Computed values

crystal  space group  functional  remark  result  experimental value
hexagonal In2GaAlO6  P-6m2  DFT (PBEsol)  doubtful  hole mass (harmonic mean over directions) 1.758 m_e  -
beta-Si3N4  -  PBE0@PBE  -  computed band gap 6.49 eV  Si3N4 (amorphous): band gap = 5.0 eV (298 K)